First-principles data

V_Ge center in the near-interface region of SiO2-on-Si0.5Ge0.5(001) with Si0.5Ge0.5 strained in plane to Si, d_int = 2.0 Å in Si0.5Ge0.5 (interface #2), 1NN shell: 1 Ge, 3 Si; HISS (remark: one site in one model; one charge is only metastable; the defect moves or rebonds away from this site; includes a wider rearrangement of the stack; its rebonding leaves an atom further out short of a bond; not converged with the cell's size; the same calculation in HSE06 missed its lab check); Fermi level position above the Si0.5Ge0.5 VBM where the stable charge state changes between 0 and -3: 1.20 eV